DFT results

gallium monotelluride, two-dimensional structure / PBE / EA: 3.9 eV
LiCuBr2, sheet, +1% uniaxial strain in its plane, at right angles to a shortest lattice vector / LDA (remark: doubtful: the reference from which the result counts may be unsound) / EA: 3.2 eV
CrOCl, sheet / WC / EA: 5.0 eV
molybdenum(IV) sulfide, two-dimensional structure, -1% uniaxial strain along a shortest lattice vector / HSE06 / EA: 4.1 eV
bismuth(III) chloride, two-dimensional structure, +1.2% biaxial strain in its plane / PBEsol / EA: 4.4 eV
As4 I3 P3, two-dimensional structure, +4% biaxial strain in its plane / PBE (remark: doubtful) / EA: 5.2 eV
As1 Cd2 I1, two-dimensional structure / HSE06 (remark: doubtful) / EA: 3.6 eV
WSeTe, sheet, +2.4% biaxial strain in its plane / PBEsol / EA: 3.8 eV
WSSe, sheet / r2SCAN (remark: doubtful) / EA: 4.2 eV
BiInSe3, sheet, +1.6% biaxial strain in its plane / PBE+SOC (remark: doubtful) / EA: 5.4 eV
Bi1 Ge1 S4 Sb1, two-dimensional structure / HSE06@PBE / EA: 4.7 eV
Ge1 I2 La1 Lu1, two-dimensional structure / PBE (remark: doubtful) / EA: 4.2 eV
Bi1 Sc1 Se1 Te2, two-dimensional structure, +4.8% uniaxial strain along a shortest lattice vector / HSEsol / EA: 4.7 eV
Ga1 In1 S1 Se1, two-dimensional structure / PBE (remark: doubtful) / EA: 4.7 eV
In4TeSeS2, sheet / optB86b-vdW (remark: doubtful) / EA: 4.7 eV
Bi2SeTe2, sheet / PBEsol / EA: 4.6 eV